Compound; Space group; Method; Remark; Energy of mixing from Pb2ZrTiO6 and Pb2HfTiO6 in the P4mm structure [meV/atom]
tetragonal Ti₂ZrHfPb₄O₁₂; I4mm, No. 107; HSE06; doubtful: it includes the strain energy of another functional's geometry; 0.239